[r2SCAN+U] kamiokite (Fe2Mo3O8): heat of formation = -1.78 eV atom⁻¹
[r2SCAN+U+rVV10] Al1 Cu2 Fe1 O7 Rh2 [R3m]: V/N = 11.0 Å³/atom
[r2SCAN+rVV10] Cu1 Li3 Sr1 Te3 [R3m]: shear modulus = 22 GPa, elastic modulus (E) = 56 GPa
[r2SCAN+rVV10] I2 Sr1 [P-3m1]: mass density = 4.18 g cm⁻³, formation energy with respect to competing phases = 14 meV/atom, cohesive energy = 3.55 eV atom⁻¹ [expt.: I2 Sr1 (Pbca): density 4.55 g/cm³, cohesive energy 224.2 kcal/mol]
[DFT-r2SCAN] VCo3Pd2 [C2/m] (remark: the magnetic order is undecided): maximum local magnetic moment = 1.99 μB, saturation magnetic polarisation J_s = 0.58 T, spin polarization ratio at the Fermi energy (absolute value) = 40 %
[DFT-r2SCAN] O5 Sn2 Sr1 [C2/c]: mass density = 5.72 g cm⁻³, formation energy with respect to competing phases = 102 meV/atom, cohesive energy = 4.97 eV atom⁻¹
[r2SCAN+U+rVV10] Co1 F7 Ni1 Sc1 [Cc]: mass density = 4.13 g cm⁻³, formation energy with respect to competing phases = 32 meV/atom
[DFT-r2SCAN] Mn1 Te2 [Pnnm]: mass density = 6.02 g cm⁻³, cohesive energy = 2.97 eV atom⁻¹, N(E_F) = 0.148 per eV per atom [expt.: Mn1 Te2 (Pa-3): density 6.15 g/cm³ (from lattice constant)]
[DFT-r2SCAN] Fe4 Mo1 Re7 [R3m]: V/N = 14.0 Å³/atom
[DFT-r2SCAN] RhSCl [F-43m]: bulk elastic modulus = 41 GPa
[DFT-r2SCAN] Mn1 Si1 Ti1(101) surface [Pnma]: surface formation energy = 2.22 J m⁻²
[DFT-r2SCAN] Nb1 O4 Zr1 [C2/m]: V/N = 11.9 Å³/atom
[diffusion Monte Carlo on cohesion (with LDA's fixed nodes, against r2SCAN)] B2 N2 Se1 [P2]: DMC correction to E_coh = -0.01 eV atom⁻¹
[HSE06+D3] O7 Ti1 W2 [P-1]: V/N = 11.0 Å³/atom
[DFT-HSE06] Cr3 Ni1 O6 [R3]: V/N = 9.6 Å³/atom
[r2SCAN+U+rVV10] Ni1 O6 Sb1 Sc2 [R3] (remark: the magnetic order is undecided): maximum local magnetic moment = 1.69 μB, saturation magnetic polarisation J_s = 0.10 T, magnetic energy difference ΔE = E_other − E_FM (lowest-energy other order) = -9 meV per magnetic atom